Computed values

* intermetallic Ti3Sn (space group Pm-3m), Hf_{Sn} defect, 1 out of 8: vdW-DF-C09 (remark: doubtful: it includes the strain energy of another functional's geometry) substitution energy E_sub 1.35 eV
* strontium magnesium iridium antimonide (Sr2MgIr3Sb4) (space group C222), Fe_{Ir} defect (4-fold site), 1 out of 9: r²SCAN electronic density of states near the Fermi level (within about 0.4 eV) 0.434 states/eV per atom, spin polarization near EF -6.00 %, net spin magnetic moment per cell 3.26 μ_B, largest local spin magnetic moment μ_spin 3.106 μ_B
* Ruddlesden-Popper Ba2ZrO4 (space group I4/mmm), Si_{O} defect (next to 1 Zr), 1 out of 20: r²SCAN (remark: doubtful) largest local spin magnetic moment μ_spin 0.935 μ_B
* Na4MgSi2Se6 (space group C2), neutral Se vacancy (site 1 of 3), 26-atom cell, from the pure elements: LDA (remark: doubtful: it includes the strain energy of another functional's geometry) defect formation energy 2.74 eV
* Ba2Au4Zn3Ga (space group P-4m2), neutral H interstitial, 30-atom cell: r2SCAN+SOC electronic density of states near the Fermi level (within about 0.4 eV) 0.412 states/eV per atom
* vanadium manganese silicide (V3Mn4Si) (space group R-3m), Nb_{V} defect (8-fold site), 1 out of 12: r²SCAN (remark: doubtful) substitution energy E_sub 1.02 eV
* barium vanadium fluoride (BaVF6) (space group R-3m), (11-20)-oriented surface, 3.7-Å-thick slab: r²SCAN ionization energy 6.14 eV
* Na2ScSbSe3S (space group Pm): PBEsol total (electronic + ionic) dielectric constant 25.0
* intermetallic LiCaSn(11-20) (space group P-6m2), 4.9-Å-thick slab: mBEEF calculated bandgap 0.00 eV
* Cs2CuBrCl6 (space group I4/mmm), I_{Br} defect, 1 out of 4: HSE06 calculated width of the largest electronic gap close to EF 1.432 eV
* intermetallic Ca2ZnGa3Al4 (space group P-4m2): HISS (remark: doubtful) electronic density of states near the Fermi level (within about 0.4 eV) 0.174 states/eV per atom
* K3Pt2O4 (space group Cmcm), neutral Pt vacancy (site 1 of 2), 36-atom cell, from the pure elements: PET-OMat-S (machine-learned potential) defect formation energy 1.82 eV
* intermetallic TaPt9Cu2 (space group P4/mmm), Va_{Cu}^0 defect, 24-atom simulation cell, with respect to the elemental phases: PBEsol defect formation energy 1.19 eV
* Hf2Pd2Cu2InGa (space group P-4m2), Va_{Hf}^0 defect (14-fold site), supercell size: 32 atoms: rMS-RPBEl electronic density of states near the Fermi level (within about 0.4 eV) 0.430 states/eV per atom
* Pt3Pd3S11Cl (space group C2/m), middle impurity pair: r2SCAN+D3(BJ) minimum distance between the two chlorine atoms 4.671 Å
* BaSrZn4AlSn3 (space group I212121): PET-MAD-S 1.6 (machine-learned potential) G_VRH 23.33 GPa, Young's modulus (Voigt–Reuss–Hill average) 60.68 GPa, maximum phonon frequency at Γ (simulation cell) 207.9 cm-1, enthalpy of mixing ΔH_mix from the P-4m2 end members Ba2Zn4AlSn3 and Sr2Zn4AlSn3 3.393 meV atom⁻¹, polycrystalline Poisson's ratio ν (Hill average) 0.300, polycrystalline longitudinal sound velocity 3.679 km s⁻¹